According to PBEsol+DMFT, As substituting for Fe in L12 FePd3 (Pm-3m) (1 in 8) has a largest lasting moment of a d shell in the paramagnet of 3.051 μB and a largest instantaneous moment of a d shell of 3.154 μB.